Computed values

Calculations on a Ni dopant on an Al site (NiAl) in AlAs (lowest-energy structure taken separately for each charge) with DD-r²SCAN (remark: not checked against measurements) yield a principal value of the isotropic elastic dipole tensor, P, for q = 0 (positive = expansive) of -2.5 eV.